According to DFT (r2SCAN), a (010) slab of AlK2LiP2 (Ibam, #72) (outermost layer K, subsurface P, from the bulk band edges) (remark: The ionisation energy lies outside the usual range, so it may be wrong) has an ionization potential of 1.79 eV. According to DFT (r2SCAN), a (112) slab of CuInS4Si (I-4, #82) (outermost layer S, subsurface CuInSi, from the bulk band edges) has an ionization potential of 6.02 eV. According to hybrid DFT (HSE06), the (20-1) surface of FeV2Se4 (Cm) (ending in Se over Se and V, from the bulk band edges) has an ionization potential of 5.19 eV. According to hybrid DFT (HSE06), a (010) slab of α-C2SH (Ca2H2O5Si) (outermost layer CaO2, subsurface CaO, from the bulk band edges) has an ionization potential of 6.98 eV. According to hybrid DFT (HSE06), a (001) slab of Au2F8Zn (P2_1/c, #14) (outermost layer F, subsurface F and Au, from the bulk band edges) has an ionization potential of 10.47 eV. At the hybrid DFT (HSE06) level, a (010) slab of Nd(NH2SO3)3·2H2O (P-1, #2) (outermost layer 3 H, subsurface NH2O, O, N, O, H, HSO, O, S, O and NHSO, from the bulk band edges) (remark: 4f levels left out) shows an ionization potential of 8.08 eV. According to DFT (r2SCAN), a (0001) slab of B2BaF2O6Zn3 (P-3, #147) (outermost layer F, subsurface Ba, from the bulk band edges) has an ionization potential of 5.60 eV. According to DFT (r2SCAN), the (010) surface of Y2MgHfO6 (P21/c) (ending in 2 O over YO, from the bulk band edges) has an ionization potential of 6.61 eV. According to DFT (r2SCAN), a (100) slab of S8V5 (C2/m, #12) (outermost layer S, subsurface S and 3 V, from the bulk band edges) has an ionization potential of 4.93 eV. At the DFT (r2SCAN) level, a (210) slab of B1 OZn (outermost layer OZn, subsurface OZn, from the bulk band edges) shows an ionization potential of 5.40 eV. As measured, OZn (P63mc) has an ionisation energy of 7.47 eV. At the hybrid DFT (HSE06) level, a (101) slab of C28H28Br2Cd2N4O10 (P-1, #2) (outermost layer a half layer of H, subsurface H, O, H, a half layer of H and 2 H, from the bulk band edges) shows an ionization potential of 6.27 eV. At the hybrid DFT (HSE06) level, a (010) slab of B2Fe (Pnma, #62) (outermost layer B, subsurface Fe, from the bulk band edges) shows an ionization potential of 6.08 eV. At the DFT (r2SCAN) level, the (001) surface of ZrMoO5 (C2/c) (ending in half a plane of Zr over O, from the bulk band edges) shows an ionization potential of 8.04 eV. According to DFT (r2SCAN), a (0001) slab of AgO6SbTe (P-31c, #163) (outermost layer a half layer of Ag, subsurface 3 O, from the bulk band edges) has an ionization potential of 5.84 eV. According to hybrid DFT (HSE06), a (10-11) slab of InNaO2 (R-3m, #166) (outermost layer a half layer of Na, subsurface O, from the bulk band edges) has an ionization potential of 5.88 eV. At the r²SCAN+U level, a (010) slab of Ca2Co3O8 (P-1, #2) (outermost layer O, subsurface O and Ca, from the bulk band edges) shows an ionization potential of 5.72 eV.